| Compound | Case | Functional | Remark | Result |
|---|---|---|---|---|
| silicon (100) surface in the 2×1 reconstruction with one fluorine atom at each end of every dimer | etch step ClF(g) → Cl (on the site's own Si) + F (on a further Si and a further Si), with the surface's Si-Si parted (the first reaction of ClF near the Si-Si dimer bond of (*Si)2(*SiF)SiF), in-plane cell area of 1.18 nm² | r2SCAN+rVV10 | its k-points omit Γ, so the gap may be too wide | position of the slab's highest filled level prior to reaction, with the vacuum level set to zero -6.77 eV; vacuum-aligned LUMO level of the starting slab -5.34 eV |
| hydroxylated α-cristobalite SiO2(101) (single silanols, 4.9 OH/nm²) | reaction O-Ta(NMe2)4* + H2 → O-TaH(NMe2)3* + HNMe2 (co-reactant's ligand exchange; following O-H* + Ta(NMe2)5 → O-Ta(NMe2)4* + HNMe2; the grafted Ta is bonded to one O of the surface), simulation cell of area 1.63 nm² | r2SCAN+rVV10 | - | energy of the slab's highest occupied state with respect to vacuum after reaction and desorption of any gaseous byproduct -5.24 eV; position of the reacted slab's lowest empty electronic state relative to E_vac after release of any product gas -1.56 eV; change in outward dipole moment per cell from the pre-reaction to the post-reaction surface (any gaseous product removed) 0.27 e Å |